Computed values

Compound  Space group  System  Functional  Remark  Surface energy σ [J/m2]  observed
CuBe2GaTe4  #82  (100) face  DFT (r2SCAN)  -  0.72  -
MgHgSb2  #14  (100) face  DFT (r2SCAN)  -  0.33  -
Ag2ZnSnTe4  #82  (103) face  DFT (r2SCAN)  -  0.36  -
CuBe2BS4  #62  (010) face  r²SCAN+rVV10  -  0.60  -
IrPTe  P213  (201) surface  DFT (r2SCAN)  -  1.40  -
NiCuAl4  #123  (001) face, nonmagnetic calculation  DFT (r2SCAN)  -  1.58  -
alpha-Ta2C  #164  (01-11) face  DFT (r2SCAN)  -  2.68  -
Ta3Cu  #223  (211) face  DFT (r2SCAN)  -  2.35  -
γ-Si3N4  #227  (311) face  r²SCAN+rVV10  -  3.26  Si3N4 (phase not stated): mean surface energy = 1.8 J/m² (powder, clean, not oxidised)
Tl2PdSe2  #36  (010) face  r²SCAN+rVV10  -  0.40  -
TaPdPt2  #59  (001) face  DFT (r2SCAN)  -  1.91  -
Rh3Sn2Ge  #189  (10-10) face  DFT (r2SCAN)  -  1.50  -
HgCdP4  Pc  (001) surface  DFT (r2SCAN)  -  0.44  -
La5AuTe4  #139  (112) face  DFT (r2SCAN)  -  0.59  -
Sr6CBi2  #225  (111) face  DFT (r2SCAN)  -  0.51  -
Sr4La5C18  #123  (110) face  DFT (r2SCAN)  -  0.52  -
YRhSi2  #63  (131) face  r²SCAN+rVV10  -  1.54  -
BiZnO3  R3  (0001) surface  DFT (r2SCAN)  -  0.55  -
Sr7LaPt2  #12  (010) face  DFT (r2SCAN)  -  0.34  -
Li3AgTa2Nb2O12  #201  (310) face  DFT (r2SCAN)  perhaps lowered by a distortion  1.34  -
Lu7BiMo4O24  #1  (010) face  r²SCAN+U  -  0.93  -
Bi4(O2)F10  #2  (100) face  r²SCAN+rVV10  -  0.53  -
Li4Nd3Ge4  Immm  (100) surface  DFT (r2SCAN)  -  1.13  -
Na2BiNi2V3O12  #142  (110) face  r²SCAN+U  -  0.93  -
Zn7(CN2)6(OH)F  #44  (712) face  r²SCAN+rVV10  -  0.81  -
W2OsN  #187  (20-21) face  DFT (r2SCAN)  -  2.84  -
Sr4Ga10Ge13  I-43m  (100) surface  DFT (r2SCAN)  -  0.82  -
CuGaGeSiAsP3  #1  (111) face  DFT (r2SCAN)  may be polar  0.93  -
Li3BaYCd2Sb4  #156  (01-12) face  DFT (r2SCAN)  -  0.41  -
stibnite Sb2S3  Pnma  (201) surface  r²SCAN+rVV10  -  0.30  -
NaVCl6  #15  (011) face  r²SCAN+rVV10  perhaps lowered by a distortion  0.15  -
cubic perovskite BaSiO3  Pm-3m  (110) surface  DFT (r2SCAN)  -  0.31  -